Simulation summary

When CsNaCdTe<sub>2</sub> in I-4m2 is calculated with PBEsol, the K<sub>0</sub> is 18 GPa.
We ran PET-OMAD-S (machine-learned potential) on Ca<sub>2</sub>PdSn in P4/mmm and found that its K<sub>0</sub> is 47 GPa.
We ran LDA on TaTi2AlB in P4/mmm and found that its K<sub>0</sub> is 162 GPa.
We ran PBEsol on LaAuGaAl2 in Imm2 and found that its K<sub>0</sub> is 92 GPa.
When W<sub>2</sub>IrNi in P4/mmm is calculated with PET-OMAD-S (machine-learned potential), the K<sub>0</sub> is 295 GPa.
We ran PBEsol on Mg2Cd2ZnTe5 in R3m and found that its K<sub>0</sub> is 40 GPa.
When Ta3Rh5 in Cmmm is calculated with BEEF-vdW, the K<sub>0</sub> is 232 GPa.
We ran PBEsol on BaSrS<sub>2</sub>O<sub>8</sub> in R-3 and found that its K<sub>0</sub> is 48 GPa.
When Fe<sub>9</sub>Ge in C2/m is calculated with PET-OMat-S (machine-learned potential), the K<sub>0</sub> is 139 GPa.
We ran PBEsol on TiTa<sub>2</sub>V<sub>3</sub>N<sub>6</sub> in P3m1 and found that its K<sub>0</sub> is 337 GPa.
When CuInSb in P3m1 is calculated with PBEsol, the K<sub>0</sub> is 57 GPa.
When Al3BN2P2 in P3m1 is calculated with PBEsol, the K<sub>0</sub> is 139 GPa.
When LiMgPtBi in F-43m is calculated with PET-MAD-S 1.6 (machine-learned potential), the K<sub>0</sub> is 71 GPa.
When BaLaTe2 in R-3m is calculated with SevenNet-0 (machine-learned potential), the K<sub>0</sub> is 37 GPa.
When LiLaSe2 in P-3m1 is calculated with PBEsol, the K<sub>0</sub> is 35 GPa.
When NbRhNi in P6<sub>3</sub>/mmc is calculated with HSE06, the K<sub>0</sub> is 253 GPa.
When Hf<sub>2</sub>Ta<sub>3</sub>VC<sub>6</sub> in P-3m1 is calculated with PBEsol, the K<sub>0</sub> is 305 GPa.
We ran PET-MAD-S 1.6 (machine-learned potential) on Mg<sub>2</sub>TeH<sub>2</sub> in I4/mmm and found that its K<sub>0</sub> is 57 GPa.
We ran MACE-MPA-0 (machine-learned potential) on KCdClBr<sub>2</sub> in P2<sub>1</sub>/m (remark: doubtful: it relaxed to a cell whose proportions differ from the given one's by over 8%) and found that its K<sub>0</sub> is 9 GPa.
When ScTi2N3 in P-3m1 is calculated with PET-MAD-S 1.6 (machine-learned potential), the K<sub>0</sub> is 242 GPa.
We ran PBEsol on LaCdSi in I4<sub>1</sub>md and found that its K<sub>0</sub> is 76 GPa.
When Rb<sub>3</sub>NaI<sub>4</sub> in Cmmm is calculated with PET-OMat-S (machine-learned potential), the K<sub>0</sub> is 10 GPa.
We ran PBEsol on CuZnGa in P-62m and found that its K<sub>0</sub> is 105 GPa.
When MgAgBr<sub>3</sub> in R-3 is calculated with PET-MAD-S 1.6 (machine-learned potential), the K<sub>0</sub> is 16 GPa.
We ran PBEsol on Ga<sub>2</sub>Se<sub>5</sub> in I4/m and found that its K<sub>0</sub> is 25 GPa.
We ran PBEsol on K5AuI4 in I4/mmm and found that its K<sub>0</sub> is 12 GPa.
When K<sub>3</sub>Ag<sub>3</sub>Sb<sub>2</sub> in R-3m is calculated with PET-OMat-S (machine-learned potential), the K<sub>0</sub> is 19 GPa.
We ran HISS on CsRb<sub>3</sub>Pt<sub>2</sub>H<sub>4</sub> in Amm2 and found that its K<sub>0</sub> is 16 GPa.
We ran MACE-MPA-0 (machine-learned potential) on Mg2BeHgZn2Te6 in C2, No. 5 and found that its K<sub>0</sub> is 41 GPa.
When Al<sub>3</sub>P<sub>2</sub>As in P3m1 is calculated with GFN1-xTB (tight binding), the K<sub>0</sub> is 69 GPa.
We ran PET-OMat-S (machine-learned potential) on Ni<sub>6</sub>Zn<sub>2</sub>C in Fm-3m and found that its K<sub>0</sub> is 179 GPa.
When Sr<sub>2</sub>SnPbSi in Pm is calculated with HSE06, the K<sub>0</sub> is 33 GPa.